We ran HLE17 on a two-dimensional crystal of antimony selenide and found that its E_vac − E_CBM is 4.83 eV.
When tetragonal Rh2Zn (space group I4/mmm, tetragonal) is calculated with r2SCAN+rVV10, the computed band-gap energy is 0.00 eV.